Simulation summary

[r2SCAN meta-GGA] V5S8 [C2/m], (11-1) surface, ending in S over S and V: outward relaxation of surface S atoms relative to the slab center = 0.07 Å
[r2SCAN meta-GGA] LaPdSn [P-62m], (10-10) surface, ending in La over Pd: outward relaxation of surface La atoms relative to the slab center = -0.18 Å
[r2SCAN+rVV10] rhombohedral BiInTe2(10-11) surface [R-3m, #166], terminated by half a plane of In over Te: outward relaxation of surface In atoms relative to the slab center = -0.18 Å
[r2SCAN meta-GGA] orthorhombic NiB (nickel monoboride) [Cmcm, #63], (0 1 0) surface, terminated by Ni over B: outward relaxation of surface Ni atoms relative to the slab center = -0.13 Å
[r2SCAN meta-GGA] orthorhombic Sc7Ga3N2(1 1 0) surface [Cmmm, #65], terminated by half a plane of Ga over Sc and Ga: outward relaxation of surface Ga atoms relative to the slab center = -0.27 Å
[r2SCAN+U] Ruddlesden-Popper dicalcium manganate(1 1 0) surface [I41/acd, #142], terminated by O over Ca4Mn2O6: outward relaxation of surface O atoms relative to the slab center = 0.03 Å
[r2SCAN meta-GGA] orthorhombic Y2Al(1 0 1) surface [Pnma, #62], terminated by Al over Y and 2 Y: outward relaxation of surface Al atoms relative to the slab center = -0.45 Å
[r2SCAN+U] monoclinic K2NiZr2F12·6H2O(1 0 0) surface [P21/c, #14], terminated by F over H: outward relaxation of surface F atoms relative to the slab center = 0.00 Å
[r2SCAN meta-GGA] orthorhombic Ba2F5(0 1 0) surface [Ibam, #72], terminated by F over Ba: outward relaxation of surface F atoms relative to the slab center = -0.14 Å
[r2SCAN meta-GGA] tetragonal BaAgSeF(1 0 1) surface [P4/nmm, #129], terminated by Se over AgF: outward relaxation of surface Se atoms relative to the slab center = -0.08 Å
[r2SCAN+U] orthorhombic Sr3Fe2O5(0 4 1) surface [Cmmm, #65], terminated by half a plane of O over SrO: outward relaxation of surface O atoms relative to the slab center = -0.30 Å
[r2SCAN+rVV10] orthorhombic HgCdS2(0 1 0) surface [Pna21, #33], terminated by HgCdS2 over HgCdS2: outward relaxation of surface S atoms relative to the slab center = 0.11 Å, outward relaxation of surface Hg atoms relative to the slab center = -0.22 Å, outward relaxation of surface Cd atoms relative to the slab center = -0.60 Å
[r2SCAN+rVV10] SbS [P-3m1], (0001) surface, ending in S over Sb, S, Sb, S and Sb: outward relaxation of surface S atoms relative to the slab center = 0.00 Å
[r2SCAN meta-GGA] tetragonal LaRuBN(1 1 0) surface [P4/nmm, #129], terminated by half a plane of LaBN over Ru: outward relaxation of surface La atoms relative to the slab center = -0.15 Å, outward relaxation of surface B atoms relative to the slab center = -0.38 Å, outward relaxation of surface N atoms relative to the slab center = -0.11 Å
[r2SCAN meta-GGA] tetragonal SmRu2Ge2(1 0 3) surface [I4/mmm, #139], terminated by Ru over Ge: outward relaxation of surface Ru atoms relative to the slab center = -0.14 Å
[r2SCAN meta-GGA] cubic Ti3TaN4(1 1 0) surface [Pm-3m, #221], terminated by half a plane of Ti2N2 over TiTaN2: outward relaxation of surface Ti atoms relative to the slab center = -0.26 Å, outward relaxation of surface N atoms relative to the slab center = -0.05 Å